Simulation summary

* Ti<sub>4</sub>Zr<sub>2</sub>NbHfAs<sub>4</sub> in Amm2: MACE-MPA-0 (machine-learned potential) ΔH<sub>f</sub> -0.88 eV per atom
* CeS<sub>2</sub> in P4/nmm: HSE06 (remark: doubtful: it includes the strain energy of another functional's geometry) ΔH<sub>f</sub> -1.90 eV per atom; vs measured: CeS2 (phase not stated): formation enthalpy = -153.9 kcal/mol (298 K)
* AuAgMo<sub>16</sub> in C2/m: HSE06 (remark: doubtful: it includes the strain energy of another functional's geometry) ΔH<sub>f</sub> 0.24 eV per atom
* In<sub>2</sub>CuAuSe<sub>2</sub>Te<sub>2</sub> in C2: PBEsol+D3(BJ) (remark: doubtful: it includes the strain energy of another functional's geometry) ΔH<sub>f</sub> -0.15 eV per atom
* Zr5Ta in P-62m: PBEsol ΔH<sub>f</sub> 0.09 eV per atom
* Al<sub>5</sub>IrNb<sub>2</sub> in C2/m: r2SCAN+D3(BJ)-ATM ΔH<sub>f</sub> -0.34 eV per atom
* Sc<sub>2</sub>Cs<sub>2</sub>As<sub>2</sub>O in I4/mmm: r2SCAN+rVV10 ΔH<sub>f</sub> -1.74 eV per atom
* HgPb<sub>3</sub>S<sub>4</sub> in P4/mmm: MS-B86bl ΔH<sub>f</sub> -0.26 eV per atom
* As<sub>4</sub>TeO<sub>7</sub> in P-1: r2SCAN+D4 (remark: doubtful: it includes the strain energy of another functional's geometry) ΔH<sub>f</sub> -1.05 eV per atom
* SrPtSn3 in I4mm: LDA (remark: doubtful: it includes the strain energy of another functional's geometry) ΔH<sub>f</sub> -0.65 eV per atom
* YSc2Ge4 in Immm: r2SCAN ΔH<sub>f</sub> -0.76 eV per atom
* ZnBiPTe in R-3m: SCAN+rVV10 (remark: doubtful: it includes the strain energy of another functional's geometry) ΔH<sub>f</sub> -0.07 eV per atom